[ωB97M-V//ωB97X-D3(BJ)] gaseous SeCl(NiPr2), name: chloro(diisopropylamido)selenium: proportion of Se 4p character in the vertically ionised molecular orbital = 75 %, proportion of Cl 3p character in the vertically ionised molecular orbital = 18 %, RMS radius of the vertically ionized orbital = 1.7 angstrom